DFT results

| compound | space group | case | theory | remark | result |
|---|---|---|---|---|---|
| interstitial F in amorphous In-Ga-Zn oxide (In:Ga:Zn = 1:1:2) | - | mean over 3 sites with 1 In + 2 Zn around the defect's anion, Fermi level at the conduction band minimum, against ½F2 | hybrid DFT (HSE06) | a learned potential made the glass; not checked against measurements | energy required to form the defect in charge state -1 -3.44 eV |
| reaction Hf(N(CH3)2)CpN* + H* → HfCpN* + HN(CH3)2* on Hf/N-terminated HfN(100) | - | - | rev-vdW-DF2 | the saddle is only one stage's, and another may be higher; DFT didn't follow the whole path | dTS(Hf-N), breaking bond 3.12 Å; dTS(N-H), forming bond 1.03 Å; ν_imag of the transition state (magnitude, slab frozen) 68 cm⁻¹; net atomic Bader charges summed over the adsorbate in the transition state -0.67 e; ZPE correction to Ea,fwd 0.14 eV |
| orthorhombic disilicon dinitride oxide | Cmc2₁ | nitrogen–nitrogen defect pair (N_O–N_O), charge -1, spin 1/2, about Cs symmetry, nucleus: Si with 4 N at 1.70 to 1.73 Å, 1.7 Å from the atom with the most spin, mean of 2 alike | r2SCAN on HSE06 geometries | this charge is never the stable one; the isotropic part lacks core polarization | Fermi-contact hyperfine coupling a for silicon-29 33.7 MHz; ²⁹Si anisotropic hyperfine parameter b (with A∥ = a + 2b) -0.66 MHz |
| the aqueous cleavage of the Zr-N bond of ZrF3-NH2 (a cluster model of the oxidised surface of a nitride of Zr) by HF with H3O⁺ | - | 3 further explicit waters, etchant at 1 mol/L, its parts already together, a path on which the metal first binds the new group | ωB97M-V/SMD//B3LYP-D4 | this method missed its lab check; includes the metal's uptake of water; the metal may hold too few waters | Gibbs energy change ΔG for forming the prereaction complex from the separated reactants at 25 °C -166.1 kJ/mol; first transition-state free energy with respect to infinitely separated reactants (zirconium–fluorine bond formation and hydrogen transfer, 25 °C) -152.8 kJ/mol; relative Gibbs energy ΔG of the intermediate (bond uncleaved, incoming non-water group bound to the metal, 25 °C, separated reactants as zero) -179.0 kJ/mol; ΔG‡ of the second TS (Zr–N scission with H transfer, 25 °C) measured from the separated reactants -127.2 kJ/mol; relative free energy of the product complex (PC) at 25 °C, with the sum of the isolated reactants set to zero -228.5 kJ/mol |
| amorphous In-Zn-O with In:Zn = 1:2 | - | In atom (bonded to 6 O; 3.08 Å from the defect) at interstitial H (charge -1; as H on metal; nearest metals Zn at 1.6 Å, In at 2.2 Å, Zn at 2.4 Å, In at 3.1 Å and Zn at 3.1 Å) | DFT (r2SCAN) | such values missed their lab check, which had only other elements; a learned potential made the glass; usually not the lowest form at this charge | C_Q(¹¹⁵In) 193 MHz; ηQ 0.10 |
| Ge(111):H (one H per top Ge atom) after 4.8 nm⁻² of the H is displaced by Br | - | 1.25 nm² cell | r2SCAN+rVV10 | this method missed its lab check on level shifts | vacuum level offset between the modified and unmodified surfaces (modified minus unmodified), referenced to the bulk-like region of the slab 1.13 eV |
| 2H-aluminum nitride | - | substitutional vanadium on the aluminum site, net spin 0 μB at charge +2 and 1 μB at charge +1 | HISS | such values missed their lab check | vertical transition energy for radiative electron capture, initial charge state +2 4.36 eV; vertical excitation energy from the defect level to the CBM, initial charge state +1 6.12 eV; vertical emission energy for radiative hole capture at charge state +1 0.49 eV; vertical excitation energy from the VBM to the defect level, initial charge state +2 2.26 eV |
| reaction of WBr₅ with SiH₂Cl₂ to form W(SiHCl₂)Br₄ and HBr in the gas phase | - | - | r2SCAN-D4//ωB97X-D3(BJ) | not checked against measurements; strong spin-orbit coupling is left out; an atom bridges the metal and another atom in the product | 298 K reaction enthalpy 73.0 kJ/mol |
| aqueous cleavage of the Si-Si bond of SiH(OH)-Si on an edge of a ten-atom cage cut from silicon and capped with H, as on a (100) face (a cluster model of silicon) by acid hydrolysis with H3O⁺ | - | 3 further explicit waters, etchant at 1 mol/L, direct path with no adduct | r2SCAN-D4/SMD//B3LYP-D4 | this method missed its lab check; in ωB97M-V/SMD it lies below a neighboring minimum, so is no barrier from that side; probably too high, as the hydronium must stay beside the bond | ΔG(TS2, 2 H transfers) vs. separated reactants at 25 °C 106.0 kJ/mol |
| 2D MoS₂ (one layer) with added Cl at 2.9 nm⁻² | - | recoil ejection of Cl from the surface, kick along the outward normal to the Cl atom, which has 2 Cl-Mo bonds to the surface and lies 4.29 Å below the highest atom, 1.40 nm² cell at 0 K, one trajectory after a recoil of 4.789 eV | r2SCAN molecular dynamics | - | vertical rise Δz of Cl at 10.26 fs 0.51 Å; vertical rise Δz of Cl at 22.49 fs 1.04 Å; vertical rise Δz of Cl at 37.43 fs 1.56 Å; vertical rise Δz of Cl at 55.65 fs 2.07 Å; vertical rise Δz of Cl at 76.33 fs 2.56 Å; vertical rise Δz of Cl at 99.82 fs 3.05 Å |
| tetragonal TaTiN₂ | I4₁/amd | substitutional iron on the nitrogen site, an ordered alloy | RPBE on r2SCAN geometries | not checked against measurements | dissolution energy of Fe with bulk Fe and N₂ as reference states 4.63 eV |
| perovskite CaTiO3 with 2 Er for Ti and 1 O vacancy in 8 formula units | - | lowest arrangement found, stress-free, space group P1, pseudocubic axes a ≤ b ≤ c, single domain at 0 K and fixed strain | DFT (LDA) | the same calculation in r2SCAN+rVV10 missed its lab check; the cell is polar, so this may be a frozen ferroelectric's response; r2SCAN+rVV10 overestimates undoped CaTiO3's permittivity | directionally averaged static relative permittivity εr 36.9; static dielectric constant ε0 in the a direction 41.6; static permittivity in the b direction 46.2; total (ionic + electronic) dielectric constant in the c direction 22.9 |
| C at the Σ5 (310)[001] symmetric tilt grain boundary in bcc W | - | interstitial, 3.15 solute atoms per nm² | LAK + Landauer transport | the same calculation in r2SCAN missed its lab check on pure metals' clean boundaries; the solute changed the boundary's structure; may not be converged | excess specific resistance relative to the clean boundary 0.51 fΩ m²; resistance-area product 1.80 fΩ m²; R̄ 57.9 %; G/A (Landauer) 0.3224 ×10¹⁵ S/m² |
| a-InGaZnO₄ obtained at a quenching rate of 3 K ps⁻¹ | - | O atom (neighbours Ga at 1.82 Å (which has 4 O), Ga at 2.07 Å (4 O), In at 2.12 Å (6 O); 3.53 Å from the defect) at an O vacancy holding one H (charge -1; as H on metal; the missing O was bonded to 1 In, 1 Ga and 2 Zn; nearest metals Zn at 1.3 Å, Ga at 1.9 Å, Zn at 1.9 Å, In at 2.6 Å and Ga at 3.2 Å) | DFT (r2SCAN) | such values missed their lab check; a learned potential made the glass; it may ionize in a larger cell; metals trap two of the electrons, and in HSE06 such forms are almost never as stable as charge +1 | NQCC C_Q for ¹⁷O 1.70 MHz; ηQ 0.15 |
| SiH₃SiHSiH₃ adsorbed on the Si-terminated NbSi₂(101̄2) surface pre-covered by 9.1 Cl nm⁻² | - | 1.53 nm² cell | rev-vdW-DF2 | the surface itself rearranges; the layer rearranges into a higher form than its reference, and a lower one may exist; the layer has a lower arrangement that the search missed; the search may have missed a lower arrangement of the layer; may include a further rebuilding of the surface | minimum Si(ads)-Si(surf) bond distance 2.39 Å; largest Si-H bond length inside the adsorbate 1.50 Å; max. Si-Si bond length (adsorbate) 2.36 Å |
| the gas-phase abstraction Ga(CH3)3 + O → Ga(CH2)(CH3)2 + OH | - | - | ωB97X-D3(BJ) | - | Hirshfeld atomic charge of gallium in product 1 0.49 e; interatomic distance R(O-H) of the newly created bond in the second product 0.98 Å; Mayer bond order between the newly bonded O and H atoms in the second product 0.99; net charge on O in the second product from Hirshfeld population analysis -0.17 e |
| CCHCHCHCHC(ads) → CCHCHCCHC(ads) + H(ads) on tetragonal MoSi₂(110) (Mo/Si termination) | - | - | optB88-vdW//rev-vdW-DF2 | the same calculation in rev-vdW-DF2 missed its lab check; the barrier may be too low, as DFT didn't follow the whole path | activation barrier relative to the adsorbed reactant 0.99 eV |
| amorphous In-Ga-O with In:Ga = 2:1 | - | O atom (bonded to 3 In at 2.06 to 2.10 Å), defect-free, quenched sample 6 | r2SCAN with semicore states | such values missed their lab check; a learned potential made the glass | NQCC C_Q for ¹⁷O 5.06 MHz |
| aqueous oxidation of the Si-H bond of SiH(CH3)2-H (a cluster model of hydrogen-rich SiC or SiCO) by HO2⁻ | - | 3 further explicit waters, etchant at 1 mol/L, one-step oxidation | ωB97M-V/SMD//B3LYP-D4 | this method missed its lab check | gas-phase electronic term ΔE‡_gas of the Gibbs energy of activation at 25 °C -15.5 kJ/mol; continuum solvation correction ΔΔG_solv to the free-energy barrier at 25 °C 59.0 kJ/mol; ZPE part of the Gibbs barrier (25 °C) 1.2 kJ/mol; thermal contribution to the activation enthalpy (excluding zero-point energy) at 25 °C 1.3 kJ/mol; -TΔS term in the Gibbs free energy barrier at 25 °C 44.5 kJ/mol |
| β-Si₃N₄(0001) (NH₂: 6.0 nm⁻², NH: 6.0 nm⁻²) | - | band of the Ru-C stretch of CH bonded to two C and Ru (mixed with the Ru-C stretch of C bonded to three C and Ru; one mode per cell) at the reacting site after the step N-H* + Ru(EtCp)(dmpd) → N-Ru(EtCp)* + Hdmpd (dmpd = 2,4-dimethylpentadienyl), 1.5 nm² cell | r2SCAN+rVV10 | such values missed their lab check in r2SCAN+rVV10; the product may have lower forms; less sure, as it couples to atoms that were held | ν̃_harm 470 cm⁻¹; vibrational wavenumber in the harmonic approximation with hydrogen exchanged for deuterium 438 cm⁻¹ |
| cubic gallium arsenide | - | lithium–magnesium defect pair (Liᵢ–Mg_Ga), charge 0, C2v symmetry, local vibrational mode: the highest of 6, shared by the defect's Mg and Li | DFT (r2SCAN) | - | mode kinetic energy fraction on the defect Li 0.75; mode kinetic energy fraction on the defect Mg 0.16; squared amplitude of the normalised mass-weighted eigenvector on one As atom at a distance of 2.48 Å from the defect Li 0.03; angle of the mode eigenvector to a ⟨100⟩ axis at the defect's lithium atom 17 ° |
| hexagonal pentatitanium trisilicide | P6₃/mcm | chlorine trapped by the titanium vacancy, the lowest of the inequivalent Ti sites, Cl next to 5 Ti, including the vacancy's formation, Cl taken from Cl2 gas, removed Ti referred to the pure element | PBEsol on rescaled r2SCAN geometries | not checked against measurements; a site further from the vacancy may bind it more | solution energy E_sol excluding zero-point energy 1.04 eV; solution energy including r2SCAN zero-point energy 1.07 eV |
| abstraction reaction Si(OCH₃)₄ + NH₂ → Si(OCH₂)(OCH₃)₃ + NH₃ in the gas phase | - | - | ωB97X-D3(BJ) | - | entropy of activation at 298 K and 1 bar (doublet pathway, from separated reactants) -143.4 J/(mol K); ZPE(TS) − ΣZPE(isolated reactants) for the doublet path -0.6 kJ/mol |
| SiO2 on Si(001) (model 3) | - | O atom (bonded to 2 Si at 1.64 Å with an angle of 129°; 2.5 Å from the defect's centre; 1.8 Å into the Si from the interface) at a regular Si-Si bond with added NH (charge 0; 1.2 Å into the Si from the interface) in a stack | hybrid DFT (HSE06) | one small model of the interface | IAO atomic charge of oxygen in the electronic ground state -0.92 e |
| reaction Rh(C2H4)2(acac)* → Rh(C2H4)2* + acac* on Rh(111) precovered with 1.3 acac per nm² | - | 1.57 nm² cell, acac: acetylacetonate | harmonic transition-state theory on r2SCAN+rVV10//rev-vdW-DF2 | the same calculation in rev-vdW-DF2 missed its lab check on clean surfaces' barriers; the slab's lower magnetic state isn't used; may be too fast, as any rise to the separated fragments isn't counted | log₁₀ of the forward rate constant kf (s⁻¹) at 200 °C 6.0; log₁₀ of the forward rate constant kf (s⁻¹) at 300 °C 7.3; log₁₀ of the forward rate constant kf (s⁻¹) at 400 °C 8.2 |
| gas-phase reaction Hf(CH3O)(MeCp)2(CH3) + B(OH)(OSiH3)2 → Hf(OB(OSiH3)2)(CH3O)(MeCp)2 + CH4 | - | second reactant: a molecular model of boron's hydroxyl; surface modeled: silica | ωB97X-D3(BJ) | - | 298 K reaction entropy at 1 bar -53.9 J/(mol K); ΔZPE_rxn -2.3 kJ/mol |
| wurtzite ZnS alloyed with Ca at 4.17% of the cation sites | - | stress-free, one quasi-random Zn46Ca2S48 cell, lowest unconstrained path found for polarization reversal in 48 formula units | r2SCAN+rVV10 | not checked against measurements | switching barrier Eb 79.0 meV per formula unit |
| aqueous cleavage of the Al-O bond of Al(OH)2(H2O)-OSi(OH)3 (a cluster model of a silicate of Al) by two HF | - | 3 further explicit waters, etchant at 1 mol/L, its parts already together, a path on which the metal first binds the new group | r2SCAN-D4/SMD//B3LYP-D4 | this method missed its lab check; the change with temperature is unreliable; the metal has fewer neighbors than in many solids, so may react far more easily than its film; the metal may hold too few waters; ωB97M-V's barriers on metals are below measured ones; forms with a further bridge, which can be much lower, were left out | decadic logarithm of the Eyring–Polanyi rate per bond in s⁻¹ at 80 °C with the pre-formed etchant complex at 1 mol dm⁻³ 6.8 |
| bare (111)-oriented gold surface | - | ordered monolayer of the phosphonic acid C6H6F9O3P (R-PO(OH)2 → RPO3H* + ½ H2, R = 1H,1H,2H,2H-perfluorohexyl), 2.75 molecules per nm², 1 per cell | rev-vdW-DF2 | this kind of calculation missed its lab check; such changes were mostly too negative; without the herringbone reconstruction | work function shift relative to the uncoated surface 0.74 eV |
| InSb (F-43m) with Hg on 3.12% of the In sites (4.5×10²⁰ cm⁻³) | - | periodic array of neutral dopants, at the undoped r2SCAN+rVV10 lattice, no spin-orbit coupling | LAK on r2SCAN geometries | not checked against measurements | valence band maximum relative to the Fermi level 0.191 eV; depth of EF below the CB edge 0.471 eV |
| monoclinic hafnium oxide | - | yttrium–carbon defect pair (Y_Hf–C_O), charge +2, spin 1/2, on the O site with 3 Hf at a mean 2.08 Å, about C1 symmetry, nucleus: O with 4 Hf at 2.12 to 2.28 Å, 2.56 Å from the atom with the most spin | hybrid DFT (HSE06) | - | isotropic ¹⁷O hyperfine constant A_iso -9.21 MHz; uniaxial hyperfine constant b of the oxygen-17 nucleus (A∥ = a + 2b) -2.69 MHz; ¹⁷O quadrupolar coupling constant CQ -1.15 MHz; quadrupolar asymmetry parameter ηQ 0.60; atomic spin population (Voronoi partitioning) 0.021 electrons; s-projected spin magnetization within the atom's PAW sphere 0.001 electrons |
| silicon (100) surface in the 2×1 reconstruction with one hydrogen atom at each end of every dimer | - | etch step (*Si)2(*SiH)Si• + SF6(g) → (*Si)2(*SiH)SiF + SF5(g) (the dangling bond taking F from SF6), 1.18 nm² cell | rev-vdW-DF2//r2SCAN+rVV10 | r2SCAN+rVV10 missed its lab check on barriers; semilocal DFT tends to lower or remove radicals' barriers | E_act (adsorbed reactants → TS) 0.08 eV; TS energy relative to isolated reactants -0.15 eV; energy barrier for the back reaction from the adsorbed product complex 1.81 eV; max(E_later − E_earlier) over all pairs of states on the reaction pathway, desorption included 0.31 eV |